First-principles data

orthorhombic SnGe (F222, No. 22), (100) plane strained biaxially by -3.6% | PET-MAD-S 1.6 (machine-learned potential) | energy difference ΔE with respect to the unstrained lattice 22.40 meV per atom | mean in-plane stress (negative in compression) -4.374 GPa
27R-silicon carbide, uniaxially strained by +2% along [1$\bar{1}$00] | MACE-MPA-0 (machine-learned potential) | energy difference ΔE with respect to the unstrained lattice 5.406 meV per atom | axial stress under uniaxial loading (tensile positive) 8.254 GPa
α-cristobalite germanium dioxide (P4$_1$2$_1$2, No. 92), (110) plane strained biaxially by -1.6% | PBEsol | energy difference ΔE with respect to the unstrained lattice 1.414 meV per atom | mean in-plane stress (negative in compression) -0.645 GPa
beta-quartz silica, uniaxially strained by +0.5% along [1$\bar{1}$00] | non-SCC DFTB (tight binding) | energy difference ΔE with respect to the unstrained lattice 0.125 meV per atom | axial stress under uniaxial loading (tensile positive) 0.623 GPa
ScInSi2O7 (C2), +1% biaxial strain in the (010) plane | SevenNet-l3i5 (machine-learned potential) | energy difference ΔE with respect to the unstrained lattice 1.812 meV per atom | mean in-plane stress (negative in compression) 2.374 GPa
rhombohedral MoCu$_5$ (R$\bar{3}$c, No. 167), biaxially strained by +3% in the (0001) plane, cell otherwise fixed | EAM (force field) | energy difference ΔE with respect to the unstrained lattice 11.73 meV per atom | mean in-plane stress (negative in compression) 4.761 GPa
L10 iron platinum, (001) plane strained biaxially by +1% | SevenNet-0 (machine-learned potential) | energy difference ΔE with respect to the unstrained lattice 1.937 meV per atom | mean in-plane stress (negative in compression) 2.127 GPa
YSc6InN8 (Cmmm), +4.5% biaxial strain in the (001) plane | PET-OMAD-S (machine-learned potential) | energy difference ΔE with respect to the unstrained lattice 58.99 meV per atom | mean in-plane stress (negative in compression) 16.63 GPa
VFeN2 (P-4m2), -3% uniaxial strain along [100], other dimensions held | MACE-MPA-0 (machine-learned potential) | energy difference ΔE with respect to the unstrained lattice 7.209 meV per atom | axial stress under uniaxial loading (tensile positive) -8.016 GPa
monoclinic SnZnS$_2$ (Pm, No. 6), +2% uniaxial deformation along [100], cell otherwise fixed | rVV10 | energy difference ΔE with respect to the unstrained lattice 0.806 meV per atom | axial stress under uniaxial loading (tensile positive) 0.477 GPa
hexagonal W$_3$TlO$_9$ (P6mm, No. 183), (10$\bar{1}$0) plane strained biaxially by -2.4% | PBE (remark: doubtful) | energy difference ΔE with respect to the unstrained lattice 25.69 meV per atom
trigonal B$_3$NP$_2$ (P3m1, No. 156), uniaxially strained by -0.75% along [11$\bar{2}$0] | PET-OMAD-S (machine-learned potential) | energy difference ΔE with respect to the unstrained lattice 0.558 meV per atom | axial stress under uniaxial loading (tensile positive) -2.369 GPa
tetragonal strontium lanthanum gallate (SrLaGaO$_4$) (I4mm, No. 107), (100) plane strained biaxially by -1.5% | PBE | energy difference ΔE with respect to the unstrained lattice 5.300 meV per atom | mean in-plane stress (negative in compression) -4.227 GPa
orthorhombic AlCoPtNi (Pmmm, No. 47), uniaxially strained by +2% along [001] | EAM (force field) | energy difference ΔE with respect to the unstrained lattice 0.971 meV per atom | axial stress under uniaxial loading (tensile positive) 1.256 GPa
zinc-blende indium arsenide (F$\bar{4}$3m, No. 216), uniaxially strained by +1.5% along [111] | r²SCAN+D4 | energy difference ΔE with respect to the unstrained lattice 1.834 meV per atom | axial stress under uniaxial loading (tensile positive) 1.418 GPa
WMo2S4TeSe, sheet, -3% biaxial strain in its plane | Stillinger-Weber (force field) | energy difference ΔE with respect to the unstrained lattice 22.98 meV per atom | average in-plane stress (tensile positive) -4.381 N/m